* monoclinic Sr2Cu2ZrS5 [#12], temperature: 900, bands: hse06, doping: 19: Boltzmann transport in two models of scattering (r2SCAN's bands fitted to HSE06's, with spin-orbit coupling) two-signed Seebeck coefficient at 900 K 0.0 μV/K
* rhombohedral ordered GeTe0.5Se0.5 [#160], temperature: 900, bands: hse06, doping: 19: Boltzmann transport in two models of scattering (r2SCAN's bands fitted to HSE06's, with spin-orbit coupling) two-signed Seebeck coefficient at 900 K 0.0 μV/K
* PbSb2Te4 [R-3m], temperature: 900, bands: hse06, doping: 20: Boltzmann transport in two models of scattering (r2SCAN's bands fitted to HSE06's, with spin-orbit coupling) two-signed Seebeck coefficient at 900 K 0.0 μV/K
* tetragonal ZrOTe [#129], temperature: 900, bands: hse06, doping: 21: Boltzmann transport in two models of scattering (r2SCAN's bands fitted to HSE06's, with spin-orbit coupling) two-signed Seebeck coefficient at 900 K -223 μV/K